Formula, Space group, System, Method, Remark, Result
tetragonal cadmium zinc telluride Cd3Zn2Te5 (100) surface, I-4m2, film thickness 6.7 Å, r2SCAN+D3(BJ)-ATM, doubtful: it includes the strain energy of another functional's geometry, surface energy 0.39 J/m^2
monoclinic Hf6C3N2O (100) surface, C2/m, film thickness 13.7 Å, r2SCAN, -, surface energy 2.06 J/m^2
indium cobalt nickel antimonide In2CoNiSb2, -, "(11-20)-oriented film, thickness ≈ 9 Å, indexed as {110} in the underlying cubic cell, Au substituted for the outermost Co", HISS, doubtful, work function φ 4.41 eV
monoclinic calcium manganese fluoride CaMnF6, C2/m, -, PBEsol, doubtful, electron band mass 4.92 m_e
monoclinic Hf3TiS2Se6, C2, -, PET-OMAD-S+D3(BJ) (machine-learned potential), without LO-TO splitting, highest phonon wavenumber at q = 0 (without LO–TO splitting) 315 cm^-1
hexagonal Mg2PdAl intermetallic, P63/mmc, -, PET-MAD-S 1.6 (machine-learned potential), -, formation energy -0.50 eV/atom
tetragonal barium platinum silicide BaPt4Si4 (100) surface, I4/m, film thickness 8.4 Å, BLYP, doubtful: it includes the strain energy of another functional's geometry, surface energy 0.86 J/m^2
In2PAs, I212121, -, r2SCAN0, -, computed largest spacing between adjacent energy levels near the Fermi level 1.787 eV; computed energy separation between the highest filled and lowest empty states 1.787 eV
orthorhombic Al2BN3, Amm2, -, r2SCAN+rVV10, -, volumetric mass density 2.688 g/cm3; average nearest-neighbor distance 1.572 Å; cell length a 5.975 Å; cell parameter along the b axis 8.767 Å; length of lattice vector c 5.037 Å; average distance from B to its 3 nearest neighbors 1.467 Å
InAl3As2Sb2, R3m, "neutral Sb-on-In antisite, 32-atom cell", PBEsol, doubtful, total spin moment ms of the cell 0.128 Bohr magnetons; highest spin moment of any atom 0.022 Bohr magnetons
tetragonal zirconium sulfide Zr3S (110) surface, I-4, film thickness 15.2 Å, PBEsol, -, surface energy 1.70 J/m^2
Au5Ag, P-62m, -, HSE06, -, computed E_gap 0.00 eV
Ba2PdGe, R3m, "(11-20) surface, 6.7 Å film", vdW-DF3-opt1, doubtful: it includes the strain energy of another functional's geometry, surface energy 0.64 J/m^2
orthorhombic vanadium oxide VO2 (010) surface, Cmcm, film thickness 10.4 Å, PBEsol, -, DOS within ~0.2 eV of EF 0.485 states/eV per atom; degree of spin polarisation around EF 99.98 %; highest spin moment of any atom 1.274 Bohr magnetons
trigonal titanium tantalum carbide TiTaC, P3m1, -, PBEsol, -, DOS within ~0.2 eV of EF 0.967 states/eV per atom; ⟨vF⟩ 2.716 10⁵ m/s
monoclinic lithium lanthanum ruthenium oxide LiLa2RuO6, C2/m, "point defect Mn_Ru, substitution level 1/4", r2SCAN, not the ground state, total spin moment ms of the cell 11 Bohr magnetons; highest spin moment of any atom 2.592 Bohr magnetons